Simulation summary

formula  space group  system  theory  remark  E_seg per P atom (bulk → relaxed cleavage surface, negative values weaken cohesion) [eV]  relative change in relaxed work of separation with respect to the pure crystal [%]  relaxed cleavage energy (sum over both faces) [J/m²]
Si  Fd-3m  cleavage through a sheet of P on Si sites in the (100) plane, 1.69 P per nm² or 1 per 4 primitive cells of the plane, neutral cell, cut between atomic planes 1.36 Å apart  PBEsol on rescaled r2SCAN geometries  not checked against measurements; may be of another magnetic state  -1.01  -10.3  2.40